| Compound | Symmetry | System | Theory | Remark | Result |
|---|---|---|---|---|---|
| bare InAs(110) | - | etch step *AsH2 + *AsH → *As + AsH3(g) (AsH3 forming from AsH2 and a neighbouring AsH; once the site has reacted with 3 HBr), 1.57 nm² cell | ωB97M-V//r²SCAN+rVV10 | not checked against measurements; a higher saddle may lie on the way; the initial surface may have a lower form | activation energy barrier 1.78 eV; barrier for the reverse step, starting from the adsorbed products 0.88 eV |
| SnO2 (P42/mnm) with Br on 1.04% of the O sites (5.7×10²⁰ cm⁻³) | - | periodic array of neutral dopants, at the undoped r2SCAN lattice, site symmetry mm2, no spin-orbit coupling | DFT (r2SCAN) | not checked against measurements; another form is close in energy, and other methods may prefer it | change in VBM energy due to doping, with the host atom cores as reference -0.004 eV; spectral weight retained by the valence band edge 96 %; projection of the VBM state onto Br 1.4 %; EC(doped) − EC(undoped) with the host cores aligned -0.018 eV; remaining spectral weight at the bottom of the conduction band 99 %; percentage contribution of bromine to the conduction band minimum (CBM) 0.6 % |
| wurtzite aluminum nitride | - | substitutional palladium on the aluminum site (Pd_Al), charge +1, spin 1, about C3v symmetry, nucleus: N with 3 Al at 1.93 to 1.94 Å and 1 Pd at 2.00 Å, 2.0 Å from the atom with the most spin | r²SCAN on HSE06 geometries | - | quadrupolar coupling constant CQ for nitrogen-14 4.77 MHz; spin-up minus spin-down electron count in the atom's Voronoi cell 0.011 electrons |
| amorphous indium gallium zinc oxide with an atomic ratio of In:Ga:Zn = 1:2:1 | - | O atom (bonded to 1 In, 1 Ga and 1 Zn; 3.20 Å from the defect) at interstitial H (charge -1; as a hydroxyl; nearest metals Zn at 2.2 Å, Ga at 2.2 Å, In at 2.7 Å, Zn at 2.8 Å and Ga at 3.1 Å) | DFT (r2SCAN) | not checked against measurements; a learned potential made the glass; metals trap two of the electrons, and in HSE06 such forms are almost never as stable as charge +1; without the cell's charged background, about 0.2 eV higher per unit of positive charge; with the core hole its sign may differ | initial-state ΔBE(O 1s) vs. the O mean in the defect-free film -0.54 eV; initial-state O 1s core-level binding energy shift relative to the same atom in the defect-free structure 0.06 eV |
| B- and P-doped silica glass with B:P:Si = 3:2:14 (simulated as Si₂₈B₆P₄O₇₅) | - | reaction B-O + HBr → B-Br + H-O of one molecule with one B-O bond, one typical site, d(B–O) = 1.38 Å, ∠B–O–P = 142°, attacked B coordination 3 O, leaving O coordination 1 B + 1 P | PBE0-D3(BJ) on r²SCAN+rVV10 geometries | the same calculation in r2SCAN+rVV10 missed its lab check on reaction energies; the glass is a bond-switching model | reaction energy ΔE referenced to the isolated molecule and the bare glass, negative if favorable 0.87 eV |
| molybdenum mononitride (MoN) | #62 | F trapped at a vacancy of N, F coordinated by 6 Mo and 2 N, vacancy formation energy included, F referenced to F₂ gas and removed N to elemental N | r²SCAN+rVV10 on rescaled r²SCAN geometries | not checked against measurements; the defect's cell may have distorted, which slightly raises its energy | solution energy E_sol excluding zero-point energy 0.04 eV; ZPE-corrected solution energy (ZPE from r2SCAN) 0.07 eV |
| SiHCl₃* → SiCl₃* + H* over Si-terminated Mo₃Si(110) in the presence of 3.7 N(CH₃)₂ per nm² | - | A = 1.35 nm² | harmonic transition-state theory on optB88-vdW//rev-vdW-DF2 | the same calculation in rev-vdW-DF2 missed its lab check on clean surfaces' barriers; the layer rearranges into a higher form than its reference, and a lower one may exist; the search may have missed a lower arrangement of the layer; may be too fast, as any rise to the separated fragments isn't counted | base-10 logarithm of the forward reaction rate constant in s⁻¹ at 200 °C 6.4; base-10 logarithm of the forward reaction rate constant in s⁻¹ at 300 °C 7.4; base-10 logarithm of the forward reaction rate constant in s⁻¹ at 400 °C 8.0 |
| Al-doped wurtzite ZnO with Al on 12.5% of cation sites and charge-compensating vacancies on 6.25% of cation sites | - | fully relaxed, one Zn₃₉Al₆O₄₈ SQS, uniform switching through the layered hexagonal (P6_3/mmc) structure | r²SCAN+rVV10 | this method missed its lab check; real films switch at far lower fields | ideal coercive field from the steepest point of the switching energy profile, forward 14.2 MV/cm; intrinsic Ec from the steepest slope of the path (backward) 12.5 MV/cm |